First-principles data

* BaTmCuFeO5 [P4mm], (101) facet: r2SCAN+U (remark: may be polar) surface energy per unit area 1.4 J/m²
* TiNiH3 [Cmcm]: r2SCAN mean ΔE for complete H2 loss 0.64 eV per molecule, theoretical weight loss on complete H2 release 2.76 %
* RuTeS [P21/c]: r2SCAN+rVV10 E_form -0.5 eV atom⁻¹
* TbTiTaN4 [P4/nmm]: r2SCAN E_form -1.6 eV atom⁻¹
* GaGe3N5 [Pna21]: r2SCAN theoretical bandgap energy 2.6 eV
* Ti3AlP4 [R-3m]: r2SCAN+rVV10 magnetic moment per atom 0.0 μ_B/atom
* Li6MnO4 [P42/nmc]: HSE06 cell volume per atom 9 Å³/atom
* GaTa3N6 [Ia-3]: r2SCAN ρ 10.18 g/cc, E_compound − E_competing phases 134 meV atom⁻¹, cohesive energy (E_coh) 6.56 eV atom⁻¹
* MnFe4 [Fmmm]: r2SCAN compression modulus 110 GPa
* RhTaMoO7 [P21/c]: r2SCAN+rVV10 cell volume per atom 11 Å³/atom
* Sn6Ge [P-1]: r2SCAN cell volume per atom 33 Å³/atom
* Li5CoO4 [Aea2]: r2SCAN+U (remark: not an altermagnet) maximum spin polarization of the current over all directions 0.00 %, maximal altermagnetic spin-splitting energy 0.00 eV, average altermagnetic spin splitting 0.000 eV